DFT results

According to DFT-PBE, HfNi3 [P63/mmc] has a D(E) averaged from about 0.2 eV below to about 0.2 eV above E_F of 0.257 states/eV per atom.
According to DFT (r2SCAN), the (100) surface of W3Mo2 [C2/m] (19.5 Å film) has a D(E) averaged from about 0.2 eV below to about 0.2 eV above E_F of 0.631 states/eV per atom.
At the DFT-PBE level, a (1 1 0)-oriented orthorhombic FePtNi₂ surface [Pmmm, orthorhombic] (slab thickness = 6.4 Å) shows a D(E) averaged from about 0.2 eV below to about 0.2 eV above E_F of 1.043 states/eV per atom, a spin polarization around the Fermi energy of -76.10 % and a max. atomic spin moment m_s of 3.045 Bohr magnetons.
According to optB88-vdW, a (1 1 0)-oriented B2 FeRh surface (slab thickness = 6.4 Å) has a D(E) averaged from about 0.2 eV below to about 0.2 eV above E_F of 0.865 states/eV per atom, a spin polarization around the Fermi energy of -51.83 % and a max. atomic spin moment m_s of 3.289 Bohr magnetons.
According to DFT (r2SCAN), the (0001) surface of ScSn3 [P63/mmc] (11.3 Å film) has a D(E) averaged from about 0.2 eV below to about 0.2 eV above E_F of 0.679 states/eV per atom.
According to DFT-PBEsol, trigonal MgAl₂ [P-3m1, trigonal] has a D(E) averaged from about 0.2 eV below to about 0.2 eV above E_F of 0.414 states/eV per atom.
At the r2SCAN+D3(BJ) level, a (11-20)-oriented rhombohedral Ca₂N surface [R-3m, rhombohedral] (slab thickness = 8.9 Å) shows a D(E) averaged from about 0.2 eV below to about 0.2 eV above E_F of 0.310 states/eV per atom.
At the PW91 level, a (10-11)-oriented hcp Re surface (slab thickness = 10.5 Å) shows a D(E) averaged from about 0.2 eV below to about 0.2 eV above E_F of 1.001 states/eV per atom.
At the DFT-PBE level, the (110) surface of LiCaMg2 [P4/mmm] (5.1 Å film) (remark: doubtful) shows a D(E) averaged from about 0.2 eV below to about 0.2 eV above E_F of 0.933 states/eV per atom.
At the DFT (r2SCAN) level, a (1 0 0)-oriented tetragonal In₂BP₂As surface [I-4m2, tetragonal] (slab thickness = 7.6 Å) shows a D(E) averaged from about 0.2 eV below to about 0.2 eV above E_F of 0.161 states/eV per atom.
At the DFT-PBEsol level, tetragonal WP [I4₁md, tetragonal] shows a D(E) averaged from about 0.2 eV below to about 0.2 eV above E_F of 0.529 states/eV per atom and an average v_F of 4.828 10⁵ m/s.
According to PW91, the (100) surface of Pb3Si2C [I-4m2] (4.1 Å film) has a D(E) averaged from about 0.2 eV below to about 0.2 eV above E_F of 0.163 states/eV per atom.